* As2Se3 (C2/m), interstitial Al: r2SCAN+rVV10 Bader charge of the Al atom (defect charge +3) 2.17 e, Bader charge of the Al atom (defect charge +1) 2.19 e
* fluorinated α-Al2O3(0001) with 10.2×10¹⁴ F/cm², top Al atom (originally bonded to 3 F and 3 O) carrying 1 hfac (the surface has 1 F fewer), in a rebuilt form of the surface, 1.37 nm² cell: r2SCAN+rVV10 (remark: the starting site has a lower form; the surface has many rebuilt forms, and lower ones may exist) Bader charge of the Al atom 2.61 e, total Bader charge of the ligands -0.88 e, outward displacement of the Al atom -0.07 Å, length of the Al atom's shortest bond to the surface 1.78 Å, number of the Al atom's remaining bonds to the surface 4
* zinc-blende CdS (F-43m, no. 216), substitutional Al on the Cd site: r²SCAN Bader charge of the Al atom (defect charge +1) 2.36 e
* five-coordinate site of α-AlF3(01-12), top Al atom (originally bonded to 5 F) carrying 2 Br (the surface has 2 F fewer), 1.92 nm² cell: r2SCAN+rVV10 (remark: a state may be metastable) Bader charge of the Al atom 2.60 e, total Bader charge of the ligands -1.50 e, outward displacement of the Al atom 0.18 Å, length of the Al atom's shortest bond to the surface 1.75 Å, number of the Al atom's remaining bonds to the surface 4